crystal; space group; functional; result
YZrRu₆B₄; Pmmm; r²SCAN; "Y 4d projected DOS at the Fermi level (states/eV per Y atom) 0.34; Zr 4d projected DOS at the Fermi level (states/eV per Zr atom) 0.74; Ru 4d projected DOS at the Fermi level (states/eV per Ru atom) 1.13; B 2p projected DOS at the Fermi level (states/eV per B atom) 0.14"
SrAgGa₃; I4̄m2; r²SCAN; "Sr 4d projected DOS at the Fermi level (states/eV per Sr atom) 0.33; Ag 4d projected DOS at the Fermi level (states/eV per Ag atom) 0.061; Ga 4s projected DOS at the Fermi level (states/eV per Ga atom) 0.033; Ga 4p projected DOS at the Fermi level (states/eV per Ga atom) 0.30"
V₆Mo₅Al; Immm; r²SCAN; "V 3d projected DOS at the Fermi level (states/eV per V atom) 0.78; Mo 4d projected DOS at the Fermi level (states/eV per Mo atom) 0.39; Al 3p projected DOS at the Fermi level (states/eV per Al atom) 0.24"
BaAc₂Tl₃; P4/mmm; r²SCAN; "Ba 5d projected DOS at the Fermi level (states/eV per Ba atom) 0.56; Ac 6d projected DOS at the Fermi level (states/eV per Ac atom) 0.86; Ac 5f projected DOS at the Fermi level (states/eV per Ac atom) 0.096; Tl 6s projected DOS at the Fermi level (states/eV per Tl atom) 0.045; Tl 6p projected DOS at the Fermi level (states/eV per Tl atom) 0.54"